Calculated properties

At the GGA-PBEsol level, Al2 As6 Ga1 In3 (space group No. 21) shows a formation energy from the elements of -0.28 eV per atom.